Computed values

Al adatom on Al-terminated L12 Al3Lu(110), unreconstructed surface, lowest-energy termination | RPBE (remark: the same calculation in r2SCAN missed its lab check on pure metals' adatoms; this ideal face wouldn't be stable in equilibrium) | migration barrier (along [001]): 0.90 eV | migration barrier (across [001]): 0.76 eV
indium vacancy with incorporated hydrogen near the interface between amorphous HfO$_{2}$ and the amorphous In$_{2}$O$_{3}$ beneath it, 3.0 angstroms inside the In$_{2}$O$_{3}$ (amorphous) from interface 1 | HSE06 (remark: one site in one model; includes a wider rearrangement of the stack; not checked against measurements) | binding energy (positive if bound) relative to interstitial H 4.9 Å into the amorphous In2O3 (Fermi level at the VBM of amorphous In2O3): 0.12 eV | binding energy (positive if bound) relative to interstitial H 4.9 Å into the amorphous In2O3 (Fermi level at mid-gap of amorphous In2O3): -0.07 eV | binding energy (positive if bound) relative to interstitial H 4.9 Å into the amorphous In2O3 (Fermi level at the CBM of amorphous In2O3): 2.44 eV